Computed values

Crystal  Case  Functional  Remark  Result
amorphous In-Ga-O with In:Ga = 1:2  Ga atom (bonded to 5 O; 3.74 Å from the defect) at an O vacancy (charge 0; the missing O was bonded to 3 In and 1 Ga; nearest metals Ga at 1.8 Å, In at 2.0 Å, In at 2.0 Å, In at 2.8 Å and In at 3.6 Å)  r2SCAN meta-GGA  not checked against measurements; a learned potential made the glass; with the core hole its sign may differ  initial-state chemical shift of the Ga 1s binding energy from its mean in the defect-free film 0.24 eV; initial-state Ga 1s core-level binding energy shift relative to the same atom in the defect-free structure 0.12 eV
amorphous oxide with a metal composition of In:Ga:Zn = 1:2:1  Ga atom (bonded to 4 O; 3.67 Å from the defect) at an O vacancy holding one H (charge -1; as H on metal; the missing O was bonded to 1 In, 1 Ga and 1 Zn; nearest metals Ga at 1.6 Å, Zn at 1.7 Å, In at 2.5 Å, Zn at 3.2 Å and Ga at 3.2 Å)  r2SCAN meta-GGA  not checked against measurements; a learned potential made the glass; metals trap two of the electrons, and in HSE06 such forms are almost never as stable as charge +1; without the cell's charged background, about 0.2 eV higher per unit of positive charge; with the core hole its sign may differ  initial-state chemical shift of the Ga 1s binding energy from its mean in the defect-free film -0.14 eV; initial-state Ga 1s core-level binding energy shift relative to the same atom in the defect-free structure -0.12 eV
amorphous oxide with a metal composition of In:Ga:Zn = 1:3:2  Ga atom (bonded to 4 O; 3.96 Å from the defect) at interstitial H (charge +1; as a hydroxyl; nearest metals Zn at 2.3 Å, Ga at 2.3 Å, Zn at 2.8 Å, Ga at 2.9 Å and Ga at 3.0 Å)  r2SCAN meta-GGA  not checked against measurements; a learned potential made the glass; includes a lasting rearrangement of the glass; without the cell's charged background, about 0.2 eV higher per unit of positive charge; with the core hole its sign may differ  initial-state chemical shift of the Ga 1s binding energy from its mean in the defect-free film 0.06 eV; initial-state Ga 1s core-level binding energy shift relative to the same atom in the defect-free structure 0.12 eV
amorphous In-Ga-Zn oxide (In:Ga:Zn = 1:4:1)  Ga atom (bonded to 5 O; 2.45 Å from the defect) at an O vacancy holding two H (charge +2; as one H on metal and a hydroxyl; the missing O was bonded to 1 In, 1 Ga and 2 Zn; nearest metals Zn at 1.9 Å, Zn at 2.0 Å, Ga at 2.2 Å, In at 2.4 Å and Ga at 3.5 Å)  r2SCAN meta-GGA  not checked against measurements; a learned potential made the glass; the structure isn't a minimum in HSE06; without the cell's charged background, about 0.2 eV higher per unit of positive charge; with the core hole its sign may differ  initial-state chemical shift of the Ga 1s binding energy from its mean in the defect-free film 0.38 eV; initial-state Ga 1s core-level binding energy shift relative to the same atom in the defect-free structure 0.01 eV
amorphous Ga-Zn-O with Ga:Zn = 5:1  Ga atom (bonded to 4 O; 3.33 Å from the defect) at an O vacancy holding two H (charge 0; as two H on metals; the missing O was bonded to 2 Ga and 1 Zn; nearest metals Ga at 1.7 Å, Ga at 1.9 Å, Zn at 2.0 Å, Ga at 3.0 Å and Ga at 3.2 Å)  r2SCAN meta-GGA  not checked against measurements; a learned potential made the glass; with the core hole its sign may differ  initial-state chemical shift of the Ga 1s binding energy from its mean in the defect-free film 0.21 eV; initial-state Ga 1s core-level binding energy shift relative to the same atom in the defect-free structure 0.23 eV
amorphous Ga-Zn-O with Ga:Zn = 1:1  Ga atom (neighbours O at 1.79, 1.83, 1.86 and 1.86 Å; nearest metal Ga at 3.11 Å), quenched structure 6, no defects  r2SCAN meta-GGA  not checked against measurements; a learned potential made the glass  initial-state chemical shift of the Ga 1s binding energy from its mean in the defect-free film -0.22 eV
am-Ga<sub>2</sub>O<sub>3</sub>  Ga atom (bonded to 4 O; 1.63 Å from the defect) at an O vacancy (charge +2; the missing O was bonded to 3 Ga; nearest metals Ga at 1.6 Å, Ga at 2.5 Å, Ga at 2.7 Å, Ga at 3.2 Å and Ga at 3.3 Å)  r2SCAN meta-GGA  not checked against measurements; a learned potential made the glass; without the cell's charged background, about 0.2 eV higher per unit of positive charge; with the core hole its sign may differ  initial-state chemical shift of the Ga 1s binding energy from its mean in the defect-free film 0.74 eV; initial-state Ga 1s core-level binding energy shift relative to the same atom in the defect-free structure 0.69 eV
amorphous In-Ga-O with In:Ga = 1:1  Ga atom (bonded to 4 O; 2.71 Å from the defect) at an O vacancy holding one H (charge -1; as H on metal; the missing O was bonded to 3 In and 1 Ga; nearest metals In at 1.6 Å, Ga at 1.7 Å, In at 2.4 Å, In at 2.4 Å and Ga at 3.6 Å)  r2SCAN meta-GGA  not checked against measurements; a learned potential made the glass; metals trap two of the electrons, and in HSE06 such forms are almost never as stable as charge +1; without the cell's charged background, about 0.2 eV higher per unit of positive charge; with the core hole its sign may differ  initial-state chemical shift of the Ga 1s binding energy from its mean in the defect-free film 0.71 eV; initial-state Ga 1s core-level binding energy shift relative to the same atom in the defect-free structure 0.24 eV
amorphous In-Ga-O with In:Ga = 1:5  Ga atom (neighbours O at 1.85, 1.87 and 1.89 Å; H at 1.56 Å; nearest metal Ga at 3.05 Å; 1.56 Å from the defect) at an O vacancy holding one H (charge -1; as H on metal; the missing O was bonded to 1 In and 2 Ga; nearest metals Ga at 1.7 Å, In at 1.8 Å, Ga at 2.2 Å, Ga at 3.2 Å and Ga at 3.3 Å)  r2SCAN meta-GGA  not checked against measurements; a learned potential made the glass; metals trap two of the electrons, and in HSE06 such forms are almost never as stable as charge +1; without the cell's charged background, about 0.2 eV higher per unit of positive charge; with the core hole its sign may differ  initial-state chemical shift of the Ga 1s binding energy from its mean in the defect-free film 0.20 eV; initial-state Ga 1s core-level binding energy shift relative to the same atom in the defect-free structure 0.06 eV
InGaZnO<sub>4</sub> (amorphous, quench rate = 3 K/ps)  Ga atom (bonded to 4 O; 3.71 Å from the defect) at an O vacancy holding one H (charge +1; as H on metal; the missing O was bonded to 1 In, 1 Ga and 1 Zn; nearest metals Ga at 1.9 Å, Zn at 1.9 Å, In at 2.2 Å, Ga at 3.5 Å and Ga at 3.5 Å)  r2SCAN meta-GGA  not checked against measurements; a learned potential made the glass; without the cell's charged background, about 0.2 eV higher per unit of positive charge; with the core hole its sign may differ  initial-state chemical shift of the Ga 1s binding energy from its mean in the defect-free film 0.28 eV; initial-state Ga 1s core-level binding energy shift relative to the same atom in the defect-free structure 0.10 eV
amorphous Ga-Zn oxide (Ga:Zn = 1:2)  Ga atom (bonded to 4 O; 2.71 Å from the defect) at interstitial H (charge -1; as a hydroxyl; nearest metals Zn at 2.5 Å, Ga at 2.5 Å, Zn at 2.6 Å, Ga at 2.7 Å and Zn at 2.8 Å)  r2SCAN meta-GGA  not checked against measurements; a learned potential made the glass; it may ionize in a larger cell; metals trap two of the electrons, and in HSE06 such forms are almost never as stable as charge +1; without the cell's charged background, about 0.2 eV higher per unit of positive charge; with the core hole its sign may differ  initial-state chemical shift of the Ga 1s binding energy from its mean in the defect-free film -0.07 eV; initial-state Ga 1s core-level binding energy shift relative to the same atom in the defect-free structure -0.23 eV
amorphous oxide with a metal composition of In:Ga:Zn = 2:3:1  Ga atom (bonded to 4 O; to 5 O without the defect; 2.45 Å from the defect) at an O vacancy holding one H (charge -1; as H on metal; the missing O was bonded to 2 In and 2 Ga; nearest metals Ga at 1.8 Å, In at 2.4 Å, Ga at 2.5 Å, In at 3.1 Å and In at 3.3 Å)  r2SCAN meta-GGA  not checked against measurements; a learned potential made the glass; it may ionize in a larger cell; metals trap two of the electrons, and in HSE06 such forms are almost never as stable as charge +1; without the cell's charged background, about 0.2 eV higher per unit of positive charge; with the core hole its sign may differ  initial-state chemical shift of the Ga 1s binding energy from its mean in the defect-free film 0.18 eV; initial-state Ga 1s core-level binding energy shift relative to the same atom in the defect-free structure -0.23 eV
amorphous Ga-Zn oxide (Ga:Zn = 2:1)  Ga atom (bonded to 4 O; 3.37 Å from the defect) at interstitial H (charge -1; as a hydroxyl; nearest metals Ga at 2.4 Å, Zn at 2.5 Å, Zn at 2.7 Å, Ga at 3.2 Å and Ga at 3.2 Å)  r2SCAN meta-GGA  not checked against measurements; a learned potential made the glass; metals trap two of the electrons; without the cell's charged background, about 0.2 eV higher per unit of positive charge; with the core hole its sign may differ  initial-state chemical shift of the Ga 1s binding energy from its mean in the defect-free film 0.08 eV; initial-state Ga 1s core-level binding energy shift relative to the same atom in the defect-free structure -0.12 eV
amorphous In-Ga oxide (In:Ga = 2:1)  Ga atom (neighbours O at 1.83, 1.86, 1.87 and 1.89 Å; nearest metal Ga at 3.07 Å; 1.77 Å from the defect) at an O vacancy (charge +2; the missing O was bonded to 3 In and 1 Ga; nearest metals Ga at 1.8 Å, In at 2.1 Å, In at 2.1 Å, In at 2.6 Å and Ga at 3.8 Å)  r2SCAN meta-GGA  not checked against measurements; a learned potential made the glass; includes a lasting rearrangement of the glass; without the cell's charged background, about 0.2 eV higher per unit of positive charge; with the core hole its sign may differ  initial-state chemical shift of the Ga 1s binding energy from its mean in the defect-free film 0.02 eV; initial-state Ga 1s core-level binding energy shift relative to the same atom in the defect-free structure -0.38 eV
amorphous oxide with a metal composition of In:Ga:Zn = 1:1:2  Ga atom (bonded to 4 O; to 5 O without the defect; 2.43 Å from the defect) at an O vacancy holding two H (charge +2; as one H on metal and a hydroxyl; the missing O was bonded to 1 In, 1 Ga and 2 Zn; nearest metals Zn at 2.0 Å, Zn at 2.0 Å, In at 2.2 Å, Ga at 2.4 Å and Zn at 3.4 Å)  r2SCAN meta-GGA  not checked against measurements; a learned potential made the glass; without the cell's charged background, about 0.2 eV higher per unit of positive charge; with the core hole its sign may differ  initial-state chemical shift of the Ga 1s binding energy from its mean in the defect-free film 0.71 eV; initial-state Ga 1s core-level binding energy shift relative to the same atom in the defect-free structure 0.29 eV
amorphous In-Ga-Zn oxide (In:Ga:Zn = 2:1:2)  Ga atom (bonded to 5 O; 3.83 Å from the defect) at an O vacancy holding one H (charge -1; as H on metal; the missing O was bonded to 2 In and 2 Zn; nearest metals In at 2.0 Å, Zn at 2.0 Å, In at 2.1 Å, Zn at 2.3 Å and Ga at 3.4 Å)  r2SCAN meta-GGA  not checked against measurements; a learned potential made the glass; it may ionize in a larger cell; metals trap two of the electrons, and in HSE06 such forms are almost never as stable as charge +1; without the cell's charged background, about 0.2 eV higher per unit of positive charge; with the core hole its sign may differ  initial-state chemical shift of the Ga 1s binding energy from its mean in the defect-free film -0.02 eV; initial-state Ga 1s core-level binding energy shift relative to the same atom in the defect-free structure -0.01 eV
amorphous oxide with a metal composition of In:Ga:Zn = 3:2:1  Ga atom (bonded to 5 O; 3.95 Å from the defect) at an O vacancy holding one H (charge -1; as H on metal; the missing O was bonded to 2 In and 1 Ga; nearest metals Ga at 1.7 Å, In at 1.8 Å, In at 2.2 Å, Ga at 3.1 Å and Ga at 3.4 Å)  r2SCAN meta-GGA  not checked against measurements; a learned potential made the glass; it may ionize in a larger cell; metals trap two of the electrons, and in HSE06 such forms are almost never as stable as charge +1; without the cell's charged background, about 0.2 eV higher per unit of positive charge; with the core hole its sign may differ  initial-state chemical shift of the Ga 1s binding energy from its mean in the defect-free film -0.22 eV; initial-state Ga 1s core-level binding energy shift relative to the same atom in the defect-free structure -0.10 eV
amorphous In-Ga-Zn oxide (In:Ga:Zn = 1:3:6)  Ga atom (bonded to 5 O; to 4 O without the defect; 2.64 Å from the defect) at interstitial H (charge -1; as a hydroxyl; nearest metals Zn at 2.6 Å, Zn at 2.6 Å, Zn at 2.6 Å, Ga at 2.6 Å and Zn at 2.8 Å)  r2SCAN meta-GGA  not checked against measurements; a learned potential made the glass; it may ionize in a larger cell; metals trap two of the electrons, and in HSE06 such forms are almost never as stable as charge +1; includes a lasting rearrangement of the glass; without the cell's charged background, about 0.2 eV higher per unit of positive charge; with the core hole its sign may differ  initial-state chemical shift of the Ga 1s binding energy from its mean in the defect-free film 0.03 eV; initial-state Ga 1s core-level binding energy shift relative to the same atom in the defect-free structure -0.12 eV
amorphous oxide with a metal composition of In:Ga:Zn = 4:2:3  Ga atom (bonded to 5 O; 3.75 Å from the defect) at an O vacancy with one H 3.5 Å away (charge -1; as H on metal; the missing O was bonded to 3 In and 1 Zn; the metals nearest to the vacant site are In at 1.9 Å, In at 2.2 Å, In at 2.2 Å, In at 2.4 Å and Zn at 2.9 Å)  r2SCAN meta-GGA  not checked against measurements; a learned potential made the glass; it may ionize in a larger cell; metals trap two of the electrons, and in HSE06 such forms are almost never as stable as charge +1; without the cell's charged background, about 0.2 eV higher per unit of positive charge; with the core hole its sign may differ  initial-state chemical shift of the Ga 1s binding energy from its mean in the defect-free film -0.27 eV; initial-state Ga 1s core-level binding energy shift relative to the same atom in the defect-free structure -0.07 eV
amorphous In-Ga-O with In:Ga = 3:1  Ga atom (bonded to 4 O; 3.77 Å from the defect) at an O vacancy holding one H (charge -1; as H on metal; the missing O was bonded to 2 In and 2 Ga; nearest metals Ga at 1.8 Å, In at 2.3 Å, In at 2.6 Å, Ga at 3.4 Å and Ga at 3.5 Å)  r2SCAN meta-GGA  not checked against measurements; a learned potential made the glass; the structure isn't a minimum in HSE06; it may ionize in a larger cell; metals trap two of the electrons, and in HSE06 such forms are almost never as stable as charge +1; includes a lasting rearrangement of the glass; without the cell's charged background, about 0.2 eV higher per unit of positive charge; with the core hole its sign may differ  initial-state chemical shift of the Ga 1s binding energy from its mean in the defect-free film -0.21 eV; initial-state Ga 1s core-level binding energy shift relative to the same atom in the defect-free structure 0.09 eV